| Formula | Space group | Theory | Result |
|---|---|---|---|
| Na2Tl3PuO6 | C2/m | r²SCAN+U | formation energy -1.7 eV/atom |
| cubic TiIrCuSn | F-43m | r2SCAN | splitting of the top two valence bands 0.00 eV |
| monoclinic CaAg2GeF8 | P2/m | r2SCAN | stiffness coefficient c11 27.1 GPa; stiffness coefficient c12 26.9 GPa; stiffness coefficient c13 25.1 GPa; stiffness coefficient c22 103 GPa; stiffness coefficient c23 32.9 GPa; stiffness coefficient c33 60.8 GPa |
| monoclinic Ba2GeSi2 | C2/m | r2SCAN | mean Bader charge on barium atoms 1.18 e; mean Bader charge on germanium atoms -0.80 e; mean Bader charge on silicon atoms -0.78 e |
| orthorhombic LaYGe3 | Cmcm | r2SCAN | Ge–Ge nearest-neighbor distance 2.51 Å; minimum yttrium–germanium bond distance d_min 2.94 Å; minimum lanthanum–germanium bond distance d_min 3.21 Å |
| tetragonal Ti4Mn3Al | P4/mmm | r2SCAN | magnetic moment per atom 0.2 Bohr magnetons per atom |
| Ca6PbO8 | Fm-3m | r2SCAN | splitting of the top two valence bands 0.00 eV |
| La2CoPdN | P4/mmm | r2SCAN | absolute value of the nuclear quadrupole coupling constant of cobalt 85.4 MHz; maximum cobalt nuclear quadrupole resonance (NQR) frequency 18.2 MHz; V_zz at the N nucleus 0.26 ×10²¹ V/m²; η_Q(N) 0.31; absolute value of the nuclear quadrupole coupling constant of nitrogen 0.127 MHz; maximum nitrogen nuclear quadrupole resonance (NQR) frequency 0.105 MHz |
| triclinic Ti3TeO8 | P1 | r2SCAN | V_zz at the Te nucleus -46.0 ×10²¹ V/m²; η_Q(Te) 0.07 |
| Zr3Pd | Pm-3n | r2SCAN | formation energy -0.3 eV/atom |
| BPSe4 | I-4 | HSE06 | theoretical E_gap 2.0 eV |
| tetragonal La5InSe8 | I-4 | r²SCAN+rVV10 shifted to the HSE06 gap | long-wavelength refractive index 3.00; optical dielectric constant 9.00; real part of the complex refractive index at 589 nm 3.32; zero-frequency electronic birefringence Δn(0) 0.052; birefringence value (Δn) at λ = 589 nm 0.013; direct absorption edge (α = 1 μm⁻¹) 1.85 eV |
| cubic ScPdAuZn | F-43m | r2SCAN | interband part of Im ε(ω) at a photon energy of 3 eV 8.2; interband part of Im ε(ω) at a photon energy of 5 eV 7.1 |
| orthorhombic ScRhCuAu | Pmmm | r2SCAN | stiffness coefficient c11 232 GPa; stiffness coefficient c12 128 GPa; stiffness coefficient c13 123 GPa; stiffness coefficient c22 232 GPa; stiffness coefficient c23 123 GPa; stiffness coefficient c33 234 GPa |
| triclinic MoH2Br6 | P-1 | r²SCAN+U+rVV10 | hull distance 66 meV/atom; mass per unit volume 4.11 g/cm³ |
| CsBa2Mn2H11 | I4/mmm | r2SCAN | fraction of incident sunlight absorbed by an opaque specimen 82 %; T_lum (film thickness 10 nm) 88 %; width of the hyperbolic frequency range 0.00 eV; mean imaginary part of the interband dielectric function from 800 to 2500 nm 4.6 |
| Na5Ni2(CO3)2(PO4)2 | Pm | HSE06 | theoretical minimum vertical gap between the valence and conduction bands 1.23 eV |
| Dy4RhIn | F-43m | r2SCAN | 5p orbital population per In atom (occupied states) 2.4; mean energy of the filled indium 5p states measured from the Fermi level -2.18 eV |
| tetragonal W3RuIr2 | P4/mmm | r2SCAN | maximum ρλ over the transport axes 16.3 ×10⁻¹⁶ Ω m² |
| Rb2Tl2PdO6 | C2/m | r2SCAN | 4d orbital population per Pd atom (occupied states) 7.9; VBM-referenced center of mass of the occupied Pd 4d partial DOS -3.39 eV; 2p orbital population per O atom (occupied states) 4.9; VBM-referenced center of mass of the occupied O 2p partial DOS -2.14 eV |
| triclinic MnTi5Se10 | P-1 | r2SCAN | theoretical E_gap 0.0 eV |
| orthorhombic Rb4AuH3 | Pmmm | r²SCAN+rVV10 shifted to the HSE06 gap | long-wavelength refractive index 1.80; optical dielectric constant 3.23; real part of the complex refractive index at 589 nm 1.90; zero-frequency electronic birefringence Δn(0) 0.024; birefringence value (Δn) at λ = 589 nm 0.045; Abbe number 8.7 |
| tetragonal CuGaAl4Se8 | P-42m | r2SCAN | formation energy -0.9 eV/atom |
| hexagonal La2PdSi3 | P6/mmm | r2SCAN | 5d orbital population per La atom (occupied states) 2.1; mean energy of the filled lanthanum 5d states measured from the Fermi level -2.38 eV; 4f orbital population per La atom (occupied states) 0.2; mean energy of the filled lanthanum 4f states measured from the Fermi level -1.90 eV; 4d orbital population per Pd atom (occupied states) 9.2; mean energy of the filled palladium 4d states measured from the Fermi level -3.73 eV |